{"formula": "Pt4AuCu", "sg": "P4/mmm", "case": "(110) surface, 9.8 Å film", "xc": "EAM (force field)", "specific surface energy [J/m2]": 2.04}
{"formula": "Ti6GaN(11-20) slab", "sg": "No. 148", "case": "11.5 Å thin film", "xc": "PET-MAD-S 1.6 (machine-learned potential)", "specific surface energy [J/m2]": 2.26}
{"formula": "Co4NiAl5", "sg": "P4/mmm", "case": "(110) surface, 6.0 Å film", "xc": "MEAM (force field)", "specific surface energy [J/m2]": 1.63}
{"formula": "Au4Cu2Zn3(001) slab", "sg": "No. 12", "case": "5.9 Å thin film", "xc": "r²SCAN", "specific surface energy [J/m2]": 0.92}
{"formula": "K2TlBr3(010) slab", "sg": "No. 71", "case": "13.1 Å thin film", "xc": "GGA-PBEsol", "specific surface energy [J/m2]": 0.11}
{"formula": "VMn5Ga4(110) slab", "sg": "No. 123", "case": "8.0 Å thin film", "xc": "PET-OMat-S (machine-learned potential)", "specific surface energy [J/m2]": 1.41}
{"formula": "Pb3Sn2S2Te3(010) slab", "sg": "No. 8", "case": "6.5 Å thin film", "xc": "GGA-PBEsol", "specific surface energy [J/m2]": 0.45}
{"formula": "CaYPt4Sn2(11-20) slab", "sg": "No. 187", "case": "4.5 Å thin film", "xc": "PET-MAD-S 1.6 (machine-learned potential)", "specific surface energy [J/m2]": 1.11}
{"formula": "ordered NbAs0.5P0.5(010) slab", "sg": "No. 44", "case": "15.3 Å thin film", "xc": "GGA-PBEsol", "specific surface energy [J/m2]": 2.63}
{"formula": "rhombohedral vanadium sesquioxide(11-20) slab", "case": "7.2 Å thin film", "xc": "HSE", "remark": "doubtful: it includes the strain energy of another functional's geometry", "specific surface energy [J/m2]": 1.57}
{"formula": "Ta4SnC2As(11-20) slab", "sg": "No. 187", "case": "4.9 Å thin film", "xc": "HSE", "remark": "doubtful: it includes the strain energy of another functional's geometry", "specific surface energy [J/m2]": 2.27}
{"formula": "Fe2Pt2PdNi", "sg": "Cm", "case": "(010) surface, 5.7 Å film", "xc": "HSE", "remark": "doubtful: it includes the strain energy of another functional's geometry", "specific surface energy [J/m2]": 1.86}
{"formula": "TaNi7As2(100) slab", "sg": "No. 139", "case": "3.7 Å thin film", "xc": "HSE", "remark": "doubtful: it includes the strain energy of another functional's geometry", "specific surface energy [J/m2]": 1.62}
{"formula": "ZrV2", "sg": "P63/mmc", "case": "(10-10) surface, 4.5 Å film", "xc": "HSE", "remark": "doubtful: it includes the strain energy of another functional's geometry", "specific surface energy [J/m2]": 1.87}
{"formula": "GeSi6C", "sg": "R3m", "case": "(11-20) surface, 7.4 Å film", "xc": "r²SCAN", "specific surface energy [J/m2]": 1.36}
{"formula": "KPtO6I(11-20) slab", "sg": "No. 149", "case": "7.8 Å thin film", "xc": "GGA-PBEsol", "specific surface energy [J/m2]": 1.04}